compound, system, functional, remark, ¹⁷O quadrupolar coupling constant C_Q [MHz]
InGaZnO₄ with an amorphous structure, "O atom (bonded to 1 In, 1 Ga and 1 Zn; 4.00 Å from the defect) at an O vacancy (charge 0; the missing O was bonded to 2 In, 1 Ga and 1 Zn; nearest metals In at 1.8 Å, Zn at 1.9 Å, Ga at 2.2 Å, In at 2.7 Å and Zn at 3.2 Å)", HSE06 on r2SCAN geometries, such values missed their lab check; a learned potential made the glass, 4.48